First-principles data

Task: estimate the HSE result for a Fe_Ga center in β-Ga2O3 in C2/m (charge -1, spin 2, on the Ga site with 6 O at a mean 2.00 Å, about Cs symmetry, nucleus: Ga with 6 O at 1.95 to 2.10 Å, 3.11 Å from the atom with the most spin, mean of 2 alike) (remark: the isotropic part lacks core polarization).
Answer: ⁶⁹Ga principal hyperfine coupling constant (smallest in magnitude) 2.17 MHz, middle principal value of A(⁶⁹Ga) by magnitude 2.31 MHz and ⁶⁹Ga A-tensor eigenvalue of largest magnitude 4.03 MHz